Calculated properties

r2SCAN+D3(BJ) run on cubic PbMgBa6O2 (Fm-3m, no. 225) finished: ΔEf = -1.38 eV/atom